pristine anatase TiO₂(101), Mo atom (bonded to O and 4 Cl, and to O of the surface) of intact adsorbed MoOCl4, θ = 0.86 nm⁻² by HSE06 ΔSCF on r2SCAN+rVV10 geometries (remark: not checked against measurements; partly dissociated, with a bond stretched by over 18%; at best metastable, as a reacted form is lower; less sure, as electrons probably drifted into a level that the hole pulls down; less sure for a transition metal in a compound) → Mo 3d5/2 XPS chemical shift with respect to Mo bound to O and 4 Cl in gas-phase MoOCl₄ -1.57 eV
adsorbate-free Ni (111) facet, Mo atom (in ClMoO2; bonded to 2 O and Cl, and to Ni of the surface) of reacted MoO2Cl2 (split into ClMoO2 (on Ni) and Cl (on Ni)), θ = 1.20 nm⁻² by PBEsol ΔSCF on r2SCAN+rVV10 geometries (remark: not checked against measurements; other products may be lower; less sure for a transition metal in a compound) → work-function-corrected Mo 3d5/2 BE shift (adsorbate-free surface Φ added) relative to Mo coordinated by 2 O and 2 Cl in gas-phase MoO₂Cl₂ -4.55 eV
amorphous Al2O3 with 7.2 OH per nm², Mo atom (bonded to 5 Cl, and to O of the surface) of intact adsorbed MoCl5, coverage 0.90 per nm² by PBEsol ΔSCF on r2SCAN+rVV10 geometries (remark: not checked against measurements; one small patch, and a learned potential made the glass; the surface is metastable, as it has a lower form; less sure, as electrons probably drifted into a level that the hole pulls down; about the mean of a spin-split line; less sure for a transition metal in a compound) → Mo 3d5/2 XPS binding-energy shift relative to Mo bonded to 6 C in gas-phase molybdenum hexacarbonyl 1.76 eV